monoclinic Ba2Sc2O5 in #15
functional: DFT-r2SCAN
remark: without LO-TO splitting
highest phonon wavenumber at q = 0 (without LO–TO splitting): 757 cm-1

triclinic MnTaO4 in #2
functional: r²SCAN+U
remark: without LO-TO splitting
highest phonon wavenumber at q = 0 (without LO–TO splitting): 812 cm-1

rhombohedral Ba3LaIrO6 in #167
functional: DFT-r2SCAN
averaged Ba self-IFC: 102 N/m
averaged La self-IFC: 231 N/m
averaged Ir self-IFC: 442 N/m
averaged O self-IFC: 126 N/m

monoclinic Cu2ZnSiTe2Se2 in #5
functional: HSE06 with spin–orbit coupling
relaxation-time-normalized electrical conductivity of the undoped crystal at 600 K: 2e-05 ×10¹⁸ per Ω m s
relaxation-time-normalized electrical conductivity of the undoped crystal at 900 K: 0.0025 ×10¹⁸ per Ω m s